compound, theory, remark, result
reaction H2* + Cl* → HCl* + H* on Mo/N-terminated β-Mo2N(001), harmonic transition-state theory on r2SCAN+rVV10//rev-vdW-DF2, the same calculation in rev-vdW-DF2 missed its lab check on barriers, "log10 of the forward rate constant in s⁻¹ at 200 °C, per site at unit coverages -4.6; log10 of the forward rate constant in s⁻¹ at 300 °C, per site at unit coverages -1.3; log10 of the forward rate constant in s⁻¹ at 400 °C, per site at unit coverages 1.0; common logarithm of the rate constant of the back reaction in s⁻¹ per site, at 300 °C and unit coverages 12.4"
splitting of an adsorbed C2H4 molecule into 2 CH2 adspecies on Ir(111), harmonic transition-state theory on rev-vdW-DF2, this method missed its lab check on barriers, "log10 of the forward rate constant in s⁻¹ at 200 °C -1.7; log10 of the forward rate constant in s⁻¹ at 300 °C 0.9; log10 of the forward rate constant in s⁻¹ at 400 °C 2.8; common logarithm of the rate constant of the back reaction in s⁻¹ per site, at 300 °C and unit coverages 2.9; log10 of the probability of reaction per surface impingement from the gas at 300 °C -4.2"
Al(C2H5)Br2_ads → Al(C2H5)Br_ads + Br_ads on aluminum-terminated Al3Ti(110), harmonic transition-state theory on optB88-vdW//rev-vdW-DF2, the same calculation in rev-vdW-DF2 missed its lab check on barriers, "log10 of the forward rate constant in s⁻¹ at 200 °C 11.4; log10 of the forward rate constant in s⁻¹ at 300 °C 11.6; log10 of the forward rate constant in s⁻¹ at 400 °C 11.7; common logarithm of the rate constant of the back reaction in s⁻¹ per site, at 300 °C and unit coverages 12.3; log10 of the probability of reaction per surface impingement from the gas at 300 °C 0.0"
the reaction PH2* → PH* + H* on Si-terminated CoSi2(111), harmonic transition-state theory on optB88-vdW//rev-vdW-DF2, "the same calculation in rev-vdW-DF2 missed its lab check on barriers; the barrier may be too low, as DFT didn't follow the whole path", "log10 of the forward rate constant in s⁻¹ at 200 °C 8.5; log10 of the forward rate constant in s⁻¹ at 300 °C 9.3; log10 of the forward rate constant in s⁻¹ at 400 °C 9.9; common logarithm of the rate constant of the back reaction in s⁻¹ per site, at 300 °C and unit coverages 7.2"